Na2ZnNb(PO4)3 in Cc, gap: HSE06, wavelength: 589, thickness: 500 | DFT (r2SCAN) | calculated EP at the smallest direct gap: 0.01 eV
ScTa5C5 in C2/m | DFT (r2SCAN) | mean atomic volume: 12.1 Å³/atom
TaPd5Au2 in I4/mmm, interstitial N (N_i) | DFT (r2SCAN) | interstitial nitrogen binding energy: -0.55 eV | V(host + one N atom) − V(host): 8.9 Å^3 | change in total magnetization of the cell upon insertion of one N atom: 0.00 Bohr magnetons
scandium sesquisulfide (Sc2S3) in Fddd, Cu replacing Sc (Cu_Sc) | the study of a defect in HSE06 (with r2SCAN's lattice and size correction) | EC − ED (HSE06): 1.51 eV | HSE06 acceptor ionisation energy of the defect, measured from the top of the valence band: 0.50 eV | HSE06 energy separation between the deepest defect level and the nearest band edge: 0.63 eV
thallium(I) arsenate (Tl3AsO4) in P6_3 | hybrid DFT (HSE06) | net spin moment: 0.00 μB per atom
VP2 in C2/m, interstitial He | DFT (r2SCAN) | change in total magnetization of the cell upon insertion of one He atom: 0.00 Bohr magnetons
Mg7Hg8RhO16 in C2/m | r2SCANh | crystal density: 8.43 g/cm3 | decomposition energy (negative if stable): 43 meV atom⁻¹
CdRh2O4 in Fd-3m, (311) surface | DFT (r2SCAN) | γ_surf: 1.71 J/m^2